First-principles data

- non-crystalline SiO$_2$ with 4.1 surface OH groups per square nanometer, reaction [CH3O3S]* + Ru(EtCp)2 → EtCp* + [CH3O3S]Ru(EtCp) (Ru(EtCp)2 = bis(ethylcyclopentadienyl)ruthenium) at a full inhibitor layer of methanesulfonic acid (bound by MeSO3H + OH* → CH3SO3* + H2O; 3.4 per nm²), less one molecule per cell,, 10 Pa gas pressure, 1.45 nm² cell: transition-state theory on r2SCAN+rVV10 (remark: not checked against measurements; from a constrained structure, not a true saddle; one patch of a glass that a learned potential made; the constraint may raise the top; the slab has a lower form; with estimated vibrations) base-10 logarithm of the per-site net rate in s⁻¹ at 150 °C, assuming no competing reactions -40.1, base-10 logarithm of the per-site net rate in s⁻¹ at 250 °C, assuming no competing reactions -33.1, base-10 logarithm of the per-site net rate in s⁻¹ at 350 °C, assuming no competing reactions -28.3
- clean (110) surface of tungsten, reaction acetone → C3H5O* + H* (by C-H scission), 10 Pa gas pressure, 1.13 nm² cell: transition-state theory on rev-vdW-DF2//r2SCAN+rVV10 (remark: this method missed its lab check on sticking probabilities; the adsorbed molecule has a nearly broken bond) base-10 logarithm of the per-site net rate in s⁻¹ at 150 °C, assuming no competing reactions 4.5, base-10 logarithm of the per-site net rate in s⁻¹ at 250 °C, assuming no competing reactions 4.5, base-10 logarithm of the per-site net rate in s⁻¹ at 350 °C, assuming no competing reactions 4.4, base-10 logarithm of the per-site net rate in s⁻¹ at 450 °C, assuming no competing reactions 4.4
- non-crystalline Al$_2$O$_3$ with 7.2 surface OH groups per square nanometer, reaction O-H* + MoO2Cl2 → O-MoO2Cl* + HCl at a full inhibitor layer of methanesulfonic acid (bound by MeSO3H + OH* → CH3SO3* + H2O; 3.6 per nm²), 10 Pa gas pressure, 1.11 nm² cell: transition-state theory on ωB97M-V//r2SCAN+rVV10 (remark: not checked against measurements; one patch of a glass that a learned potential made; the slab has a lower form; with estimated vibrations) base-10 logarithm of the per-site net rate in s⁻¹ at 250 °C, assuming no competing reactions -11.3, base-10 logarithm of the per-site net rate in s⁻¹ at 400 °C, assuming no competing reactions -8.9, base-10 logarithm of the per-site net rate in s⁻¹ at 550 °C, assuming no competing reactions -7.3
- bare Cu(111), reaction [C6H6N]* + Hf(MeCp)2Me(OMe) → Me* + [C6H6N]Hf(MeCp)2(OMe) (Hf(MeCp)2Me(OMe) = methoxo(methyl)bis(methylcyclopentadienyl)hafnium) at a full inhibitor layer of aniline (bound by aniline → C6H6N* + ½ H2; 5.4 per nm²), less one molecule per cell,, 1.48 nm² cell, gas at 10 Pa: transition-state theory on optB88-vdW//r2SCAN+rVV10 (remark: not checked against measurements; a higher saddle may lie on the way; a surface atom is drawn up, over an unknown barrier; an inhibitor lifts off the surface, over an unknown barrier; from a constrained structure, not a true saddle; the separated products may be too high; with estimated vibrations) base-10 logarithm of the per-site net rate in s⁻¹ at 150 °C, assuming no competing reactions -14.2, base-10 logarithm of the per-site net rate in s⁻¹ at 250 °C, assuming no competing reactions -10.9, base-10 logarithm of the per-site net rate in s⁻¹ at 350 °C, assuming no competing reactions -8.8